Calculated properties

According to GGA-PBEsol, HfFeRhIn (No. 131) has a volume of 15.4 Å³/atom.

According to DFT-LDA, SrMnSb₂ (No. 129) (under biaxial strain of +0.75% in the (001) plane) has a magnetization M of 0.00 μB per atom.

At the WC level, BaZnIn (No. 12) (remark: doubtful: it includes the strain energy of another functional's geometry) shows a ΔH_f of -0.33 eV atom⁻¹.

At the DD-r2SCANH level, KTaO₂ (No. 160) shows a calculated band gap of 2.42 eV.

At the PET-OMat-S (machine-learned potential) level, RuNiSi (No. 129) shows a ΔH_f of -0.40 eV atom⁻¹.

At the BEEF-vdW level, MgLa₂Co₂ (No. 65) (+2.4% axial strain along [001] at fixed cross-section) shows a mean density of states in a window of roughly ±0.2 eV centred on E_F of 1.057 states/eV per atom, a DOS spin polarization near E_F of -27.99 % and a maximum spin magnetic moment on a single atom of 0.994 μB.

At the r²SCAN level, SrCaIr₃Rh (No. 166) (ordered, space group R3̄m, 75% unlike pairs) shows a ΔH_f of -0.41 eV atom⁻¹.

According to r²SCAN, Zn₃CdGa₂N₂O₄ (No. 1) (+0.75% strain applied along the [100] axis) has a calculated minimum direct energy gap of 1.156 eV.

According to r²SCAN, VCrB₂ (No. 38) has a ΔH_f of -0.65 eV atom⁻¹.

At the BEEF-vdW level, MnS₆F₂ (No. 12) (FM spin arrangement) shows a maximum spin magnetic moment on a single atom of 4.513 μB.

At the HSEsol level, V₃Al (No. 194) shows a mean density of states in a window of roughly ±0.2 eV centred on E_F of 0.646 states/eV per atom.

According to HSE, CrNb2CN2 (I4/mmm) has a mean density of states in a window of roughly ±0.2 eV centred on E_F of 0.316 states/eV per atom, a DOS spin polarization near E_F of 18.68 % and a maximum spin magnetic moment on a single atom of 2.519 μB.

At the r²SCAN level, TaVCo₂ (No. 11) (at 8 GPa) shows a mean density of states in a window of roughly ±0.2 eV centred on E_F of 0.584 states/eV per atom.

According to GGA-PBEsol, Mn2Ir4TlAl (P4/mmm) (remark: not the ground state) has a calculated band gap of 0.00 eV.

At the SevenNet-0 (machine-learned potential) level, Ti₈Ru₃Cu₅ (No. 99) (remark: without LO-TO splitting) shows a highest optical phonon frequency at Γ of 260 cm⁻¹.

At the PBEsol+SOC level, Eu₄Sb₂O (No. 139) (remark: doubtful: the average over energy may be far from the value at the Fermi level itself, and can even change the other way) shows a mean density of states in a window of roughly ±0.2 eV centred on E_F of 1.634 states/eV per atom.

At the r²SCAN level, V₃PbC (No. 63) (at 8 GPa) shows a volume of 13.6 Å³/atom.

At the r2SCAN+D3(BJ)-ATM level, C₈H₆Se₂ (No. 14) shows a volume of 12.2 Å³/atom.

According to r²SCAN, Rb₃TcO₄ (No. 121) (-1% strain applied along the [100] axis) has a volume of 21.0 Å³/atom.

At the MACE-MPA-0 (machine-learned potential) level, Fe₄Co₂PdNi (No. 99) (remark: doubtful: it relaxed to a cell whose proportions differ from the given one's by over 8%) shows a volume of 12.3 Å³/atom.

According to GGA-PBEsol, CuCrCl₃Br (No. 1) (remark: not the ground state) has a density of 3.367 g/cc, a ⟨d_NN⟩ of 2.241 Å, a lattice constant a of 5.046 Å, a b lattice parameter of 5.740 Å, a cell length c of 6.153 Å and a mean Cr-site bond distance (CN = 4) of 2.252 Å.

According to DFT-LDA, B2 CaHg has a K_0 of 49 GPa.

According to BEEF-vdW, KGaSiS₄ (No. 82) has a volume of 25.9 Å³/atom.

At the HSE level, Ni₅AgIn₉ (No. 157) (under biaxial strain of +1% in the (0001) plane) shows a volume of 18.6 Å³/atom.